| formula | space group | system | theory | remark | result |
|---|---|---|---|---|---|
| interstitial Co in amorphous Ga2O3 | - | Fermi level at the middle of the band gap | r2SCAN+rVV10 on r2SCAN geometries | not checked against measurements; a learned potential made the glass | stable charge state q 2 e |
| added Sn atom in a-SiCN:H (H content 21 at.%) | - | Fermi level at the middle of the band gap | r2SCAN+rVV10 on r2SCAN geometries | not checked against measurements; the glass is a bond-switching model; no lower charge was tried; the guest binds to a flaw of the glass in some cells | stable charge state q 0.00 e |
| interstitial Sn in amorphous Zr2Al2O7 | - | Fermi level at the middle of the band gap | PBEsol on r2SCAN geometries | not checked against measurements; a learned potential made the glass | stable charge state q 2 e |
| an extra Rh atom in amorphous CaMgSi2O6 | - | Fermi level at mid-gap | HSE06 on r2SCAN geometries | not checked against measurements; a learned potential made the glass | stable charge state q 1 e |
| InP | F-43m, #216 | Ga substituting for In at the P core of a 30° Shockley partial, Burgers vector 1/6⟨112⟩, line along ⟨110⟩, glide plane (111), core structure: glide set, with its core atoms paired along the line, one defect per 16.7 Å of line | HSE06 on r2SCAN geometries | not checked against measurements | stable q (core site, EF − EV = Eg/2) 0.00 e; equilibrium charge state q in the bulk for EF = E_VBM + Eg/2 0.00 e |
| interstitial Mn in amorphous HfO2 | - | Fermi level at the middle of the band gap | r2SCAN+rVV10 on r2SCAN geometries | not checked against measurements; a learned potential made the glass | stable charge state q 2 e |
| interstitial Sn in amorphous TiO2 | - | Fermi level at the middle of the band gap | DD-PBE0 on r2SCAN geometries | not checked against measurements; a learned potential made the glass | stable charge state q 4 e |
| interstitial Ni in amorphous La2O3 | - | Fermi level at the middle of the band gap | r²SCAN | not checked against measurements; a learned potential made the glass | stable charge state q 1 e |